Simulation summary

gas-phase reaction Nb(O)H3 → Nb(O)H2 + H; CCSD(T)//PBE0-D3(BJ) (remark: not checked against measurements); enthalpy of bond dissociation at 298 K: 291.9 kJ mol⁻¹
gas-phase reaction GeCl3(Me-amd) → GeCl3 + Me-amd, Me-amd: N,N'-dimethylacetamidinato; ωB97M(2)//PBE0-D3(BJ) (remark: not checked against measurements); enthalpy of bond dissociation at 298 K: 336.2 kJ mol⁻¹
gas-phase reaction BiMe2(NCO) → BiMe2 + NCO; r2SCAN-D4//PBE0-D3(BJ) (remark: not checked against measurements); enthalpy of bond dissociation at 298 K: 302.0 kJ mol⁻¹
gas-phase reaction MnCp(CO)2(NH3) → MnCp(CO)(NH3) + CO; ωB97M-V//PBE0-D3(BJ) (remark: this method missed its lab check; unsure, as CCSD(T) disagrees; a ground state's spin is unsure); enthalpy of bond dissociation at 298 K: 137.4 kJ mol⁻¹; Gibbs free energy of reaction at 298 K and 1 bar: 83 kJ mol⁻¹; Gibbs free energy of reaction at 500 K and 1 bar: 45 kJ mol⁻¹; Gibbs free energy of reaction at 700 K and 1 bar: 9 kJ mol⁻¹
the gas-phase reaction Ag(acac) → Ag + acac, acac: acetylacetonato; r2SCAN-D4//PBE0-D3(BJ) (remark: not checked against measurements); enthalpy of bond dissociation at 298 K: 228.4 kJ mol⁻¹
the gas-phase reaction TeH(SiH3) → TeH + SiH3; PBE0-D3(BJ) (remark: spin-orbit coupling is treated only roughly); enthalpy of bond dissociation at 298 K: 258.1 kJ mol⁻¹; reaction entropy change at 298 K, 1 bar: 132 J/(mol K)
gas-phase reaction Mg(iBu)2 → Mg(iBu) + iBu; CCSD(T)//PBE0-D3(BJ) (remark: not checked against measurements); enthalpy of bond dissociation at 298 K: 251.4 kJ mol⁻¹
gas-phase reaction Pd(dmae)2 → Pd(dmae) + dmae, dmae: 2-dimethylaminoethoxo; CCSD(T)//PBE0-D3(BJ) (remark: not checked against measurements); enthalpy of bond dissociation at 298 K: 443.7 kJ mol⁻¹
gas-phase reaction Ir(allyl)(CO)2 → Ir(allyl)(CO) + CO; ωB97M(2)//PBE0-D3(BJ) (remark: not checked against measurements); enthalpy of bond dissociation at 298 K: 247.7 kJ mol⁻¹
gas-phase reaction Fe(PF3)4 → Fe(PF3)3 + PF3; ωB97M(2)//PBE0-D3(BJ) (remark: this method missed its lab check); enthalpy of bond dissociation at 298 K: 183.5 kJ mol⁻¹
gas-phase reaction RuCp(SiH3)(CO)2 → RuCp(CO)2 + SiH3; PBE0-D3(BJ) (remark: not checked against measurements); enthalpy of bond dissociation at 298 K: 299.1 kJ mol⁻¹; reaction entropy change at 298 K, 1 bar: 172 J/(mol K)
gas-phase reaction AlMe2(iPr) → AlMe2 + iPr; ωB97M-V//PBE0-D3(BJ) (remark: not checked against measurements); enthalpy of bond dissociation at 298 K: 309.2 kJ mol⁻¹; Gibbs free energy of reaction at 298 K and 1 bar: 259 kJ mol⁻¹; Gibbs free energy of reaction at 500 K and 1 bar: 224 kJ mol⁻¹; Gibbs free energy of reaction at 700 K and 1 bar: 189 kJ mol⁻¹
gas-phase reaction SnCl3(StBu) → SnCl3 + StBu; ωB97M-V//PBE0-D3(BJ) (remark: not checked against measurements); enthalpy of bond dissociation at 298 K: 276.5 kJ mol⁻¹; Gibbs free energy of reaction at 298 K and 1 bar: 222 kJ mol⁻¹; Gibbs free energy of reaction at 500 K and 1 bar: 183 kJ mol⁻¹; Gibbs free energy of reaction at 700 K and 1 bar: 144 kJ mol⁻¹
gas-phase reaction TiCl3I → TiCl3 + I; PBE0-D3(BJ); enthalpy of bond dissociation at 298 K: 224.9 kJ mol⁻¹; reaction entropy change at 298 K, 1 bar: 135 J/(mol K)
the gas-phase reaction GeMe3(NMe2) → GeMe3 + NMe2; CCSD(T)//PBE0-D3(BJ) (remark: not checked against measurements); enthalpy of bond dissociation at 298 K: 325.8 kJ mol⁻¹
the gas-phase reaction Cu(hfac)2(OH2) → Cu(hfac)2 + H2O, hfac: hexafluoroacetylacetonato; r2SCAN-D4//PBE0-D3(BJ) (remark: this method missed its lab check); enthalpy of bond dissociation at 298 K: 35.9 kJ mol⁻¹